Calculations on GaAl2BN4 in I-4 (at 8 GPa) with HSE06 yield a calculated smallest direct gap of 4.385 eV.
Calculations on orthorhombic Cd4SnS5 in Imm2 with MACE-MPA-0+D3(BJ) (machine-learned potential) yield a frequency of the lowest Γ-point optical mode (negative values denote imaginary frequencies) of 21.84 1/cm.
Calculations on ScVSi in P4/nmm with PBEsol yield a D(E) averaged from about 0.4 eV below to about 0.4 eV above E_F of 0.835 states/eV per atom, a spin polarization near the Fermi level of 0.19 %, a maximum phonon frequency at Γ (simulation cell) of 375.5 1/cm and a maximum local spin moment of 0.152 Bohr magnetons.
Calculations on Mg5PdZn in P4/mmm with PET-OMat-S (machine-learned potential) yield a frequency of the lowest Γ-point optical mode (negative values denote imaginary frequencies) of 96.76 1/cm.
With HSEsol, we obtain for HfTiNbZn in P4mm a calculated energy gap of 0.00 eV.
Calculations on orthorhombic ScInZr2B4 in Cmmm with MACE-MPA-0 (machine-learned potential) yield a formation energy from the elements of 0.13 eV per atom.
With HSE06, we obtain for Si4C3Ge in P-43m (at 3 GPa) a D(E) averaged from about 0.2 eV below to about 0.2 eV above E_F of 0.065 states/eV per atom.
With DD-r²SCANH, we obtain for rock-salt SrO (+1.6% biaxial strain parallel to (001)) a calculated smallest direct gap of 6.190 eV. In the lab, unstrained SrO (NaCl type, Fm-3m) shows a smallest direct gap of 5.79 eV (single crystal, 2 K, direct gap at X point).
Calculations on tetragonal TiZrSb in I4/mmm with r²SCAN yield a V/N of 21.0 Å³/atom.
Calculations on tetragonal PdSi2 in I4/mcm (in the CoSi2 lattice) with TM yield a calculated energy gap of 0.00 eV.
With PET-MAD-S 1.6 (machine-learned potential), we obtain for monoclinic Sn2HfSiO8 in C2/m a compression modulus of 224 GPa.
With SOGGA, we obtain for rhombohedral BaLaTe2 in R-3m (-1% biaxial strain parallel to (0001)) a calculated energy gap of 0.00 eV.
Calculations on rhombohedral AuSiAs in R3m with r²SCAN+SOC yield a V/N of 22.6 Å³/atom.
Calculations on trigonal WTa2Mo6 in P-31m with r²SCAN yield a V/N of 16.1 Å³/atom.
With RPA@r²SCAN, we obtain for L12 VRh3 a formation energy from the elements of -0.41 eV per atom.
With PET-OMat-S (machine-learned potential), we obtain for tetragonal TaNbAl in I4mm a Hill shear modulus of 63.15 GPa, a Hill-averaged Young's modulus of 166.9 GPa, an elastic stiffness coefficient c11 of 212.1 GPa, an elastic stiffness coefficient c12 of 162.5 GPa, an elastic stiffness coefficient c13 of 100.2 GPa and an elastic stiffness coefficient c33 of 256.1 GPa.
Calculations on rhombohedral Mg2HgZn2Se5 in R3m (uniaxial strain ε = +2% along [11-20]) with HSE06 yield a V/N of 25.8 Å³/atom.
With HSE06, we obtain for tetragonal TiIrCoGe in I-4m2 a V/N of 13.2 Å³/atom.
Calculations on orthorhombic Mo2PtNi in Pmm2 with SevenNet-0 (machine-learned potential) (remark: without LO-TO splitting) yield an ω_max(Γ) of 201 1/cm.
Calculations on PtSnS4 in C2/m with HSE06+D3(BJ) yield a maximum phonon frequency at Γ (simulation cell) of 362.3 1/cm.
With HISS, we obtain for tetragonal ordered CdS0.5Se0.5 in I41/amd (+0.75% biaxial strain parallel to (001)) a calculated energy gap of 0.99 eV.
Calculations on rhombohedral CaZrN2 in R-3m with r²SCAN yield a calculated energy gap of 0.83 eV.
Calculations on rhombohedral CdZn4Se2Te3 in R3m with PET-MAD-S 1.6+D3(BJ) (machine-learned potential) yield a formation energy from the elements of -0.65 eV per atom.
With r²SCANh, we obtain for ScCd3AlO6 in R3m a calculated smallest direct gap of 1.992 eV.